Q: What does PET-OMat-S (machine-learned potential) give for γ-trisilicon tetranitride?
A: The relative energy vs. the P31c polymorph is 155.2 meV atom⁻¹.